- Si-N bond-breaking reaction in wet etching of silicon nitride (modeled as a Si(OH)3-NHSi(OH)3 cluster) by aqueous HF2⁻ with NH4⁺, 3 extra explicit H2O, [preassociated etchant] = 1 M, associative alternative to the lowest-energy path found: ωB97M-V/SMD//B3LYP-D4 (remark: this method missed its lab check; ωB97M-V's Si-N barriers are far below those from measured etch rates) Gibbs energy barrier at 25 °C (largest rise from the reactants or any minimum reached first) 51.8 kJ/mol
- the aqueous oxidation of the Si-Ge bond of Si(OH)3-GeH3 (a cluster model of SiGe) by peracetic acid with HF, 3 further explicit waters, etchant at 1 mol/L, its parts already together, multistep oxidation: PBE0-D3(BJ)/SMD//B3LYP-D4 (remark: this method missed its lab check; ωB97M-V's barriers for Ge and SiGe are far above those from measured etch rates) Gibbs energy barrier at 25 °C (largest rise from the reactants or any minimum reached first) 73.5 kJ/mol, log10 of the Eyring rate per bond in s⁻¹ (25 °C, 1 mol/L of preassociated etchant) -0.1
- oxidation of the Si–Si bond in the silicon cluster model SiH(SiH3)2-SiH3 by HO2⁻ in aqueous solution, 1 additional explicit water molecule(s), etchant 1 mol/L, stepwise oxidation: r²SCAN-D4/SMD//B3LYP-D4 (remark: this method missed its lab check; with so few waters the barrier may be far off) Gibbs energy barrier at 25 °C (largest rise from the reactants or any minimum reached first) 27.9 kJ/mol, log10 of the Eyring rate per bond in s⁻¹ (25 °C, 1 mol/L of etchant) 7.9
- hydrolytic cleavage of the silicon–nitrogen bond of the SiCN model compound SiF3-NHCH3 by H2O in an aqueous medium, model with 3 extra explicit waters, reacting associatively in pure water: r²SCAN-D4/SMD//B3LYP-D4 (remark: this method missed its lab check; ωB97M-V's Si-N barriers are far below those from measured etch rates) Gibbs energy barrier at 25 °C (largest rise from the reactants or any minimum reached first) 45.8 kJ/mol, log10 of the Eyring rate per bond in s⁻¹ (25 °C, in pure water) 4.8
- the aqueous oxidation of the Si-H bond of SiH2(SiH3)-H (a cluster model of silicon) by H2O2 with NH3, 3 further explicit waters, etchant at 1 mol/L, its parts already together, an alternative to the lowest path found, one-step oxidation: PBE0-D3(BJ)/SMD//B3LYP-D4 (remark: this method missed its lab check) Gibbs energy barrier at 25 °C (largest rise from the reactants or any minimum reached first) 98.0 kJ/mol
- OH⁻ cleavage of Si-C in SiF3-C6H5(aq), a cluster model of a low-κ film as made or after plasma, 1 M etchant, 3 more waters treated explicitly, associative channel: r²SCAN-D4/SMD//B3LYP-D4 (remark: this method missed its lab check) Gibbs energy barrier at 25 °C (largest rise from the reactants or any minimum reached first) 113.4 kJ/mol, log10 of the Eyring rate per bond in s⁻¹ (25 °C, 1 mol/L of etchant) -7.1
- wet-etch reaction in which aqueous OH⁻ breaks the Ge-Ge bond of germanium modeled as a GeH2(GeH3)-GeH3 cluster, direct reaction in 1 M etchant without forming an adduct, 4 extra explicit solvent waters: LC-ωPBE-D3(BJ)/SMD//B3LYP-D4 (remark: this method missed its lab check; ωB97M-V's barriers for Ge and SiGe are far above those from measured etch rates) Gibbs energy barrier at 25 °C (largest rise from the reactants or any minimum reached first) 117.6 kJ/mol, log10 of the Eyring rate per bond in s⁻¹ (25 °C, 1 mol/L of etchant) -7.8
- aqueous cleavage of the Si-C bond of Si(OH)2-CH2 in the ring Si(OH)2CH2(SiH2CH2) (a cluster model of SiC or SiCO) by HF2⁻, 1 M etchant, 3 more waters treated explicitly, associative channel: ωB97M-V/C-PCM//B3LYP-D4 (remark: this method missed its lab check) Gibbs energy barrier at 25 °C (largest rise from the reactants or any minimum reached first) 76.4 kJ/mol, log10 of the Eyring rate per bond in s⁻¹ (25 °C, 1 mol/L of etchant) -0.6
- the aqueous oxidation of the Si-Si bond of Si(SiH3)(SnH3)(OH)-SiH3 (a cluster model of SiGeSn) by H2O2, 3 further explicit waters, etchant at 1 mol/L, multistep oxidation: r²SCAN-D4/SMD//B3LYP-D4 (remark: this method missed its lab check) Gibbs energy barrier at 25 °C (largest rise from the reactants or any minimum reached first) 58.4 kJ/mol, log10 of the Eyring rate per bond in s⁻¹ (25 °C, 1 mol/L of etchant) 2.6
- breaking of the Si-O bond in a cluster model of SiO2, Si(OSiH3)(OH)2-OSiH3, on reaction with HF2⁻ in the aqueous phase, no added explicit water, 1 mol L⁻¹ etchant, associative reaction path: r²SCAN-D4/SMD//B3LYP-D4 (remark: this method missed its lab check; with so few waters the barrier may be far off) Gibbs energy barrier at 25 °C (largest rise from the reactants or any minimum reached first) 38.4 kJ/mol, log10 of the Eyring rate per bond in s⁻¹ (25 °C, 1 mol/L of etchant) 6.1
- the aqueous cleavage of the Si-Si bond of Si(SiH3)3-SiH3 (a cluster model of silicon) by HF2⁻ with NH4⁺, 3 further explicit waters, etchant at 1 mol/L, its parts already together, direct path with no adduct: r²SCAN-D4/SMD//B3LYP-D4 (remark: this method missed its lab check) Gibbs energy barrier at 25 °C (largest rise from the reactants or any minimum reached first) 143.4 kJ/mol, log10 of the Eyring rate per bond in s⁻¹ (25 °C, 1 mol/L of preassociated etchant) -12.3
- Si–Si bond scission by aqueous HF2⁻ in SiF3-Si(SiH3)2GeH3 (SiGe cluster model), 1 M etchant, 3 more waters treated explicitly, associative channel: LC-ωPBE-D3(BJ)/SMD//B3LYP-D4 (remark: this method missed its lab check) Gibbs energy barrier at 25 °C (largest rise from the reactants or any minimum reached first) 53.1 kJ/mol, log10 of the Eyring rate per bond in s⁻¹ (25 °C, 1 mol/L of etchant) 3.5